{"formula": "Al3CrO6", "sg": "R-3, No. 148", "xc": "r²SCAN+U", "enthalpy of formation [eV per atom]": -3.13}
{"formula": "KCdSbTe2S", "sg": "Cmc2_1, No. 36", "xc": "r²SCAN", "enthalpy of formation [eV per atom]": -0.65}
{"formula": "CsTl2BrF2", "sg": "P63/mmc", "xc": "r²SCAN+rVV10", "enthalpy of formation [eV per atom]": -1.88}
{"formula": "K2MgCrF6", "sg": "P4/mmm, No. 123", "xc": "r²SCAN", "enthalpy of formation [eV per atom]": -3.21}
{"formula": "NaTl2O2F3", "sg": "R-3m, No. 166", "xc": "r²SCAN+rVV10", "enthalpy of formation [eV per atom]": -1.72}
{"formula": "LiV4S8", "sg": "P-3m1, No. 164", "xc": "GGA-PBEsol", "enthalpy of formation [eV per atom]": -1.03}
{"formula": "Ra2BiTaO6", "sg": "Cm", "xc": "HSE", "enthalpy of formation [eV per atom]": -2.48}
{"formula": "CeOs2Si2", "sg": "I4/mmm, No. 139", "xc": "r²SCAN", "enthalpy of formation [eV per atom]": -0.78}
{"formula": "Rh3CdB", "sg": "Pm-3m, No. 221", "xc": "GGA-PBE", "enthalpy of formation [eV per atom]": -0.20}
{"formula": "hexagonal CrSi2", "lab value": "formation enthalpy -80 kJ/mol (298 K)", "xc": "r²SCAN", "enthalpy of formation [eV per atom]": -0.25}
{"formula": "Li3NiSbO5", "sg": "P-1", "xc": "r²SCAN+U", "enthalpy of formation [eV per atom]": -1.93}
{"formula": "BaAlGeBi", "sg": "I4/mmm, No. 139", "xc": "GGA-PBE", "enthalpy of formation [eV per atom]": -0.48}